DFT results

formula	symmetry	system	functional	remark	result
InPd2	#62	-	TASK	not checked against measurements	G/A (ballistic) across (001) 0.672 ×10¹⁵ S/m²; G/A (ballistic) across (100) 0.447 ×10¹⁵ S/m²; G/A (ballistic) across (010) 0.609 ×10¹⁵ S/m²; G/A (ballistic) across (110) 0.558 ×10¹⁵ S/m²; G/A (ballistic) across (101) 0.504 ×10¹⁵ S/m²; G/A (ballistic) across (011) 0.663 ×10¹⁵ S/m²
zircon-type O4SiZr	-	N_O-N_O complex, charge -1, spin 1/2, about C1 symmetry, nucleus: O with 1 Si at 1.62 Å and 2 Zr at 2.21 to 2.24 Å, 2.87 Å from the atom with the most spin	DD-PBE0 on HSE06 geometries	this charge is never the stable one; the sign means little, as η is near 1	e²qQ/h for ¹⁷O 2.58 MHz
α-cristobalite SiO2(101) with 2.4 OSiMe3 and 2.4 OH per nm²	-	band of the antisymmetric deformation of CH3 bonded to Si (6 modes per cell) at the reacting site after the step O-H* + HfCl4 → O-HfCl3* + HCl, 1.6 nm² cell	r²SCAN+rVV10	such values missed their lab check in r2SCAN+rVV10; one of several forms of this termination; the product may have lower forms	minimum harmonic wavenumber among the band's modes 1435 1/cm; ν̃_harm of the band's highest-wavenumber component 1450 1/cm
nitrogen on the oxygen site near the interface of a-Al2O3 on a-In3GaZn2O8	-	z = 6.9 Å into amorphous In3GaZn2O8, with z = 0 at interface 1	HSE06	one site in one model; a metastable level; the glass itself may hold the carrier; includes a wider rearrangement of the stack; this method missed its lab check	defect level (+3/+2) above EV of a-In3GaZn2O8 1.85 eV; defect level (+2/+1) above EV of a-In3GaZn2O8 1.94 eV; defect level (+1/0) above EV of a-In3GaZn2O8 2.16 eV